When SrSbS4 [P-1] (+1.5% biaxial strain in the (001) plane) is calculated with HSE06 hybrid DFT, the theoretical E_g (direct) is 1.846 eV.

We ran PET-OMat-S (machine-learned potential) on MoAu2 [Cmcm] and found that its enthalpy of formation is 0.2 eV atom⁻¹.

We ran HSE06 hybrid DFT on Al2LaSiZn [I4mm] and found that its theoretical E_g is 0.0 eV.

When BPd2 [Pnnm] (+0.75% biaxial strain in the (001) plane) is calculated with r2SCAN meta-GGA, the longest center-to-vertex distance in the Pd coordination polyhedron is 2.152 Å and the out-of-plane strain ε_⊥ for the (001) orientation is -0.800 %.

When NaLiNb2S4 [P-3m1] is calculated with r2SCAN meta-GGA, the CBM effective mass is 0.61 mₑ.

When LiO6Sn2Ti [I4/m] is calculated with SevenNet-0 (machine-learned potential) (remark: without LO-TO splitting), the top zone-centre optical mode is 861 1/cm.

When Co3CuNi2 [Amm2] is calculated with r2SCAN meta-GGA, the density of states within about 0.2 eV of the Fermi energy is 0.915 states/eV per atom, the spin polarization near E_F is -69.62 % and the largest local magnetic moment (spin contribution) is 1.981 μB.

We ran rVV10 on Mo4S5Se2Te [Cm] and found that its G_H is 25.79 GPa, its polycrystalline Young's modulus (Hill) is 64.82 GPa and its ν (Hill average) is 0.257.

We ran r2SCAN meta-GGA on AuCoIn6NiPd [Pm] (+1.5% biaxial strain in the (001) plane) and found that its density of states within about 0.2 eV of the Fermi energy is 0.331 states/eV per atom and its mean biaxial stress (tension positive) is 2.540 GPa.

We ran SOGGA on MgSe6Sn5 [C2/m] (+1.8% shear strain between [100] and [010]) and found that its elastic strain energy is 0.783 meV/atom and its shear component of the stress tensor is 0.555 GPa.

When NiPdZr2 [Pmc2_1] is calculated with DFT-LDA, the density of states within about 0.2 eV of the Fermi energy is 0.911 states/eV per atom.

When MgNiC2O6 [R-3] is calculated with B3PW91, the largest local magnetic moment (spin contribution) is 1.726 μB.